Simulation summary

* RuAl (space group Pm-3m), step along [1-10] on the (110) surface, unreconstructed, one layer high, from the vicinal (2 2 -1) surface with terraces 6.0 Å wide, lowest-energy edge termination in PBEsol at midway chemical potentials, whose least coordinated atom is Al with 7 neighbours, with 0.5 more Al atoms per period than the crystal and its terraces would have: PBEsol (remark: such dipoles came out smaller than the few measured ones) step-induced dipole moment μ per edge repeat (μ > 0 lowers the work function) 0.107 D
* NiAl (space group Pm-3m), surface step running in the [010] direction on the (100) facet with aluminum termination, unreconstructed, one layer high, from the vicinal (501) surface with terraces 14.3 Å wide, second lowest-energy edge termination in PBEsol at midway chemical potentials, whose least coordinated atom is Al with 6 neighbours, with 0.5 more Al atoms per period than the crystal and its terraces would have: LDA on rescaled PBEsol geometries (remark: such dipoles came out smaller than the few measured ones) step-induced dipole moment μ per edge repeat (μ > 0 lowers the work function) -0.068 D
* TiN (space group Fm-3m), [11-2]-oriented open step on the nitrogen-terminated (111) face, unreconstructed, one layer high, from the vicinal (153) surface with terraces 4.5 Å wide, lowest-energy edge termination in PBEsol at midway chemical potentials, whose least coordinated atom is N with 3 neighbours, with 1 fewer N atom per period than the crystal and its terraces would have: r²SCAN+rVV10 on rescaled PBEsol geometries (remark: such dipoles came out smaller than the few measured ones) step-induced dipole moment μ per edge repeat (μ > 0 lowers the work function) 2.382 D
* CoSi2, B step (close-packed, with a triangular microfacet) on the (111) surface, fluorite structure, unreconstructed, terrace ending in a whole Si-Co-Si layer, one layer high, from the vicinal (110) surface with terraces 4.3 Å wide, lowest-energy edge termination in PBEsol at midway chemical potentials, whose least coordinated atom is Co with 6 neighbours, stoichiometric: r²SCAN+rVV10 on rescaled PBEsol geometries (remark: such dipoles came out smaller than the few measured ones) step-induced dipole moment μ per edge repeat (μ > 0 lowers the work function) 0.127 D
* NiSi2, [11-2]-oriented open step edge on the (111) face, fluorite structure, unreconstructed, terrace ending in a whole Si-Ni-Si layer, one layer high, from the vicinal (132) surface with terraces 7.6 Å wide, second lowest-energy edge termination in PBEsol at midway chemical potentials, whose least coordinated atom is Si with 5 neighbours, with 1 more Si atom per period than the crystal and its terraces would have: LDA on rescaled PBEsol geometries (remark: such dipoles came out smaller than the few measured ones) step-induced dipole moment μ per edge repeat (μ > 0 lowers the work function) -0.287 D